First-principles data

Crystal & Space group & Functional & Result \\
\hline
BaPd5As3 & Cmcm & r2SCAN meta-GGA & heat of formation -0.68 eV per atom \\
CaAg₂RhF₈ & No. 10 & r2SCAN meta-GGA & Vzz(Ag) -4.48 ×10²¹ V/m²; (Vxx − Vyy)/Vzz at the Ag site 0.80; Vzz(Ca) 4.60 ×10²¹ V/m²; (Vxx − Vyy)/Vzz at the Ca site 0.34; magnitude of CQ(Ca) 4.54 MHz; highest nuclear quadrupole resonance frequency of calcium 0.962 MHz \\